Crystal & Symmetry & Functional & Result \\
\hline
MgMoTeO6 & P21212 & r2SCAN+rVV10 & hole eff. mass (c direction) 3.0 mₑ; hole effective mass along b 5.5 mₑ; hole mass along the a-axis 7.0 mₑ \\
Co1 H10 N4 O8 S2 & P-1, no. 2 & r2SCAN+U+rVV10 & hole mass along an axis tilted 12° from [101] 2.6 mₑ; hole mass 16° off the (010) normal 5.5 mₑ; hole mass along an axis tilted 21° from [10−1] 34 mₑ \\
I1 Li2 Na3 O6 & C2/m, no. 12 & r2SCAN & hole effective mass mh* at 3° from [001] 3.2 mₑ; hole effective mass along b 15 mₑ; m* of holes at 3° from the normal to (100) 36 mₑ \\
I3 S24 Sb1 & R3m, no. 160 & r2SCAN+rVV10 & hole eff. mass (c direction) 0.99 mₑ \\
SbTeI & C2/m & r2SCAN+rVV10 & m* of holes at 12° from the normal to (100) 0.66 mₑ; hole effective mass along b 0.75 mₑ; hole effective mass mh* at 12° from [001] 1.2 mₑ \\
RbAg(SeO4)2 & C2/m & r2SCAN & hole effective mass along b 1.6 mₑ; m* of holes at 11° from the normal to (100) 32 mₑ \\
C36H26N8 & P-1, no. 2 & r2SCAN+rVV10 & hole mass along an axis tilted 10° from [110] 0.47 mₑ; hole mass along an axis tilted 13° from [1−10] 3.1 mₑ; hole effective mass at 3° from the c* axis 17 mₑ \\
Ba2SrTe3 & Immm & r2SCAN+rVV10 & hole effective mass along b 0.62 mₑ; hole mass along the a-axis 0.69 mₑ; hole eff. mass (c direction) 0.70 mₑ \\
Ag1 Cl6 Li1 Pt1 & P-31c, no. 163 & r2SCAN & mh (∥ ab) 2.0 mₑ; hole eff. mass (c direction) 1.0 mₑ \\
Cs3CaMg2Cl9 & P-3m1 & r2SCAN+rVV10 & mh (∥ ab) 2.1 mₑ; hole eff. mass (c direction) 2.2 mₑ \\
C16H10CdCl2N10S2 & P-1, no. 2 & r2SCAN+rVV10 & hole eff. mass (23° from a) 2.0 mₑ; hole mass along an axis tilted 13° from [110] 6.0 mₑ \\
Ag1 Se3 Sr1 Y1 & P21/m, no. 11 & r2SCAN+rVV10 & hole effective mass along b 0.34 mₑ; m* of holes at 4° from the normal to (100) 2.4 mₑ; hole effective mass mh* at 4° from [001] 10 mₑ \\
C20H14F4I2N4O2 & P-1, no. 2 & r2SCAN+rVV10 & hole mass along the a-axis 1.9 mₑ; hole effective mass at 12° from the c* axis 5.4 mₑ; mh* (13° from b) 23 mₑ \\
Ca2 Ga2 O9 Sn2 & Pbcn, no. 60 & r2SCAN & hole mass along the a-axis 2.3 mₑ; hole effective mass along b 5.0 mₑ; hole eff. mass (c direction) 11 mₑ \\
Cd2 Hg1 Te3 & Cc, no. 9 & r2SCAN+rVV10 & hole mass along an axis tilted 3° from [101] 0.52 mₑ; hole mass along an axis tilted 3° from [10−1] 0.54 mₑ; hole effective mass along b 0.57 mₑ \\
Pb3Mg3(TeO6)(PO4)2 & P321 & r2SCAN & mh (∥ ab) 2.5 mₑ; hole eff. mass (c direction) 4.0 mₑ \\
InCrTaO6 & P42nm & r2SCAN+U & mh (∥ ab) 2.1 mₑ; hole eff. mass (c direction) 10 mₑ \\
BaMg2Al2N4 & Cm & r2SCAN & hole effective mass mh* at 11° from [001] 1.2 mₑ; m* of holes at 11° from the normal to (100) 1.5 mₑ; hole effective mass along b 2.1 mₑ \\
Au1 Cl3 Cs4 & Cmmm, no. 65 & r2SCAN+rVV10 & hole eff. mass (c direction) 2.0 mₑ; hole effective mass along b 7.6 mₑ; hole mass along the a-axis 17 mₑ \\
C6H3ClF3NO & P21/c, no. 14 & r2SCAN+rVV10 & hole eff. mass (9° from a) 15 mₑ; hole effective mass along b 34 mₑ; hole effective mass at 9° from the c* axis 42 mₑ \\
zirconium(IV) pyrophosphate & P21/c, no. 14 & r2SCAN & hole eff. mass (4° from a) 2.1 mₑ; hole effective mass at 4° from the c* axis 5.9 mₑ; hole effective mass along b 11 mₑ \\
Fe1 S3 Tl1 V1 & P21/m, no. 11 & r2SCAN & hole effective mass along b 1.1 mₑ; hole eff. mass (3° from a) 6.0 mₑ \\
BaLa2MnS5 & I4/mcm & r2SCAN & mh (∥ ab) 3.5 mₑ; hole eff. mass (c direction) 1.7 mₑ \\
Sr2YFeO5 & Cmc21 & r2SCAN+U & hole eff. mass (c direction) 1.6 mₑ; hole mass along the a-axis 3.6 mₑ; hole effective mass along b 42 mₑ \\
bismuth sulphide & R-3c, no. 167 & r2SCAN+rVV10 & mh (∥ ab) 0.27 mₑ; hole eff. mass (c direction) 0.78 mₑ \\
Co1 F6 Ru1 & R-3, no. 148 & r2SCAN+U & mh (∥ ab) 32 mₑ; hole eff. mass (c direction) 22 mₑ \\
Fr2 H4 Mg1 & I4/mmm, no. 139 & r2SCAN & mh (∥ ab) 1.3 mₑ; hole eff. mass (c direction) 0.87 mₑ \\
C11H15ClN4O & P-1, no. 2 & r2SCAN+rVV10 & effective hole mass mh parallel to [110] 3.1 mₑ; hole eff. mass (21° from a) 12 mₑ; hole effective mass mh* normal to the (001) plane 36 mₑ \\
CsGdMnSe3 & Cmcm & r2SCAN+rVV10 & hole effective mass along b 3.1 mₑ; hole mass along the a-axis 4.1 mₑ; hole eff. mass (c direction) 4.6 mₑ \\
C12H12N2O2S2 & P-1 & r2SCAN+rVV10 & hole mass along an axis tilted 6° from [1−1−1] 12 mₑ; m* of holes at 17° from the normal to (100) 30 mₑ \\
Br6 Hg1 Na2 Pb1 & R3, no. 146 & r2SCAN+rVV10 & mh (∥ ab) 1.8 mₑ; hole eff. mass (c direction) 1.3 mₑ \\
Rb5HCl4 & Immm & r2SCAN+rVV10 & hole effective mass along b 2.0 mₑ; hole mass along the a-axis 3.8 mₑ \\